Simulation summary

The (131) surface of Na2ReO3 in C2/m was studied in DFT-r2SCAN, where its surface formation energy equals 0.89 J m⁻². Within DFT-r2SCAN, a neutral Se monovacancy in Sc₂InSe in P6₃/mmc (at the Se-rich extreme) is found to have an E_f of 4.68 eV.